DFT results

Compound & Space group & Functional & Mean atomic volume [Å^3/atom] \\
\hline
InW$_3$ & #225 & DFT-PBE & 17 \\